At the PET-OMat-S (machine-learned potential) level, Ba$_{2}$Ni$_{2}$Pt [#164] shows an enthalpy of mixing ΔH$_{mix}$ from the P$\bar{3}$m1 end members Ba$_{2}$Ni$_{3}$ and Ba$_{2}$Pt$_{3}$ of -83.89 meV per atom.